Calculated properties

At the r2SCAN on r2SCAN+rVV10 geometries level, a surface Cu atom (bonded to O, and to O of the adsorbate; 0.6 Å below the adsorbate-free surface's top heavy atom; one of 2 alike) beside reacted hexafluoroacetylacetone (enol) (split into C5HF6O2 (on Cu) and H (on O)) on clean Cu₂O(111) surface (coverage 0.81 per nm²) (remark: another termination may be more stable; the surface is metastable, as it has a lower form; includes a rearrangement of the slab; other products may be lower) shows a ground-state partial charge on Cu from Bader analysis of 0.61 e, a Bader charge on core-ionised Cu, counting the hole's positive charge of 1.17 e and a CLS_max − CLS_min for Cu 2p3/2 over like atoms (initial state) of 0.16 eV.